Simulation summary

r²SCAN run on ZrLu2O5 (space group P21/c, monoclinic) finished: calculated direct gap E_g^dir = 4.38 eV
GGA-PBEsol run on PdVSi (space group Pnma, orthorhombic) finished: G-modulus = 64 GPa, tensile modulus = 172 GPa
r²SCAN run on SrW5Ge3 (space group C2/c) finished: formation energy per atom = -0.10 eV per atom
r2SCAN+rVV10 run on Ni3NbSe5 (space group C2/m, monoclinic) finished: maximum on-site magnetic moment = 1.19 Bohr magnetons, volume magnetization μ_0M = 0.00 T, Fermi-level spin polarization magnitude = 59 %